{"formula": "Sr2HfSnO6", "sg": "P4/mmm", "xc": "GGA-PBE", "average electron effective mass [m_0]": 0.31}
{"formula": "Cd2Cl3Hg2I5", "sg": "Pmm2", "case": "+1% (001) biaxial strain", "xc": "PBE+D3(BJ)", "average electron effective mass [m_0]": 0.25}
{"formula": "AlO6ScY2", "sg": "P-6m2", "case": "at 9 GPa", "xc": "WC", "average electron effective mass [m_0]": 0.85}
{"formula": "HfKLaO6Ti", "sg": "F-43m", "case": "at 3 GPa", "xc": "r2SCAN+rVV10", "remark": "doubtful", "average electron effective mass [m_0]": 0.65}